DFT results

- GeSb2S2Te2 (R3m), sheet, 1 layer: rVV10 (remark: doubtful) E<sub>vac</sub> − E<sub>CBM</sub> 6.03 eV
- 1T-SnSe2 (P-3m1), sheet, 3 layers: LDA E<sub>vac</sub> − E<sub>CBM</sub> 5.59 eV; vs experiment: SnSe2 (P-3m1): electron affinity 5.18 eV (n-type)
- Bi2SSeTe (R3m), sheet, 3 layers: optB88-vdW (remark: doubtful) E<sub>vac</sub> − E<sub>CBM</sub> 4.51 eV
- RbFeS<sub>2</sub> (C2/c, #15), (001) surface, 4.8 Å thick film: GGA-PBEsol E<sub>vac</sub> − E<sub>CBM</sub> 4.38 eV
- cuprite red copper oxide, (111) surface, 7.3 Å thick film: PBEsol+D3(BJ) E<sub>vac</sub> − E<sub>CBM</sub> 4.29 eV; vs experiment: Cu2O (cuprite, Pn-3m): electron affinity 3.1 eV (300 K, approximate value)
- ordered Ga<sub>0.5</sub>Al<sub>0.5</sub>N (R3m, #160), (11-20) surface, 7.8 Å thick film: PBE0@PBE E<sub>vac</sub> − E<sub>CBM</sub> 3.02 eV
- GeO<sub>2</sub> (germanium(IV) oxide) (I4<sub>1</sub>/amd, #141), (001) surface, 11.4 Å thick film: LAK E<sub>vac</sub> − E<sub>CBM</sub> 6.37 eV
- Pb<sub>3</sub>Br<sub>4</sub>Cl<sub>2</sub>, atomically thin sheet: HSE06 E<sub>vac</sub> − E<sub>CBM</sub> 4.01 eV
- KAlF<sub>4</sub> (potassium aluminium tetrafluoride) (I-4m2, #119), (100) surface, 11.0 Å thick film: r2SCAN+rVV10 E<sub>vac</sub> − E<sub>CBM</sub> 1.93 eV
- TiSiC<sub>2</sub> (R3m, #160), (11-20) surface, 6.3 Å thick film: HSE06 E<sub>vac</sub> − E<sub>CBM</sub> 3.08 eV
- wurtzite boron nitride, (11-20) surface, 10.2 Å thick film: GGA-PBEsol E<sub>vac</sub> − E<sub>CBM</sub> 2.79 eV; vs experiment: BN (cubic, F-43m): electron affinity -0.3 eV
- galena (lead monosulfide), (001) surface, 8.9 Å thick film: LAK E<sub>vac</sub> − E<sub>CBM</sub> 3.16 eV; vs experiment: PbS (Fm-3m): electron affinity 4.6 eV (300 K)
- AlN (Fm-3m), (110) surface, 5.7 Å film: SCAN E<sub>vac</sub> − E<sub>CBM</sub> 3.59 eV; vs experiment: AlN (phase not stated): electron affinity 1.9 eV (clean surface, approximate)
- HfO2 (P42/nmc), (100) surface, 9.0 Å film: vdW-DF-cx E<sub>vac</sub> − E<sub>CBM</sub> 1.85 eV; vs experiment: HfO2 (phase not stated): electron affinity 2.7 eV
- beta-HgS (F-43m), (110) surface, 16.6 Å film: GGA-PBEsol E<sub>vac</sub> − E<sub>CBM</sub> 5.26 eV
- InGaPAs (Cm), (010) surface, 4.1 Å film: GGA-PBE E<sub>vac</sub> − E<sub>CBM</sub> 3.58 eV